Calculated properties

| compound | space group | theory | remark | formation energy [eV atom⁻¹] |
|---|---|---|---|---|
| Ag2LiP2Y | P-3m1 | r²SCAN | - | -0.75 |
| CdHg2Se5Zn2 | I-4m2 | GGA-PBEsol | - | -0.44 |
| Ag2BaS2 | P-3m1 | LDA | - | -0.96 |
| LiP3Si2 | Imm2 | SevenNet-l3i5 (machine-learned potential) | - | -0.33 |
| AlGaSe3 | Cc | SevenNet-l3i5 (machine-learned potential) | - | -0.71 |
| CaCu2Ga3 | P6/mmm | PET-OMAD-S (machine-learned potential) | - | -0.34 |
| CdGaAsSe | R3m | HSE | - | -0.57 |
| CdCu2SSnTe3 | Cm | TM | doubtful: it includes the strain energy of another functional's geometry | -0.17 |